Relaxed structures from a DFT study of the reaction AsH2* + H* → AsH* + H2(g) (elimination from an adsorbed fragment; the group's H leaves with the other site's H, and its As atom bonds to that site) at two bonded surface atoms (In-AsH2 and As-H) on otherwise clean InAs(110)

They can include metastable forms and reference structures, such as a clean host or a free molecule. Learned potentials proposed many of the starting structures, and made any amorphous part.

A slab (As31H13In30), relaxed in r2SCAN+rVV10 with the first 24 atoms held:
74
Lattice="12.9031 0 0 0 12.1652 0 0 0 25" pbc="T T F"
H 0 1.01 6
H 4.301 1.01 6
H 8.602 1.01 6
H 0 7.093 6
H 4.301 7.093 6
H 8.602 7.093 6
H 2.151 3.679 6.18
H 6.452 3.679 6.18
H 10.753 3.679 6.18
H 2.151 9.761 6.18
H 6.452 9.761 6.18
H 10.753 9.761 6.18
In 0 0 7.429
In 4.301 0 7.429
In 8.602 0 7.429
As 2.151 4.562 7.429
As 6.452 4.562 7.429
As 10.753 4.562 7.429
In 0 6.083 7.429
In 4.301 6.083 7.429
In 8.602 6.083 7.429
As 2.151 10.645 7.429
As 6.452 10.645 7.429
As 10.753 10.645 7.429
In 2.149 2.944 9.535
In 6.456 2.939 9.53
In 10.761 2.951 9.538
In 2.141 9.041 9.544
In 6.449 9.031 9.528
In 10.762 9.044 9.545
As 0.003 1.416 9.617
As 4.297 1.421 9.61
As 8.612 1.425 9.602
As 4.296 7.524 9.587
As 8.608 7.519 9.601
As 12.901 7.508 9.61
As 6.467 4.437 11.704
As 10.754 4.421 11.738
As 2.158 4.466 11.703
In 4.32 5.963 11.675
In 8.618 5.969 11.705
In 12.892 5.975 11.729
As 6.442 10.533 11.699
In 4.272 12.042 11.723
In 8.611 12.033 11.703
As 2.131 10.489 11.762
As 10.772 10.512 11.752
In 0.012 12.077 11.762
As 8.572 1.405 13.842
As 4.31 7.498 13.798
As 4.29 1.442 13.855
As 0.058 1.515 13.885
In 6.436 2.965 13.92
As 8.582 7.518 13.852
As 12.898 7.459 13.918
In 6.435 9.063 13.911
In 10.717 2.919 13.956
In 2.234 3.103 13.978
In 2.156 9.011 14.006
In 10.76 9.023 13.979
In 8.485 5.529 15.519
In 8.6 11.603 15.547
In 0.012 11.671 15.541
In 12.647 5.446 15.566
In 4.302 11.63 15.551
In 4.519 5.875 15.817
As 6.4 4.179 16.267
As 10.537 4.176 16.298
As 6.443 10.313 16.252
As 2.146 10.358 16.289
As 10.774 10.359 16.272
As 1.752 4.039 16.448
H 1.935 7.143 16.696
As 2.634 6.092 17.563
